[PET-OMat-S (machine-learned potential)] Pd2Au3In2Si3 (P2/m, monoclinic): volume = 18.4 Å³ per atom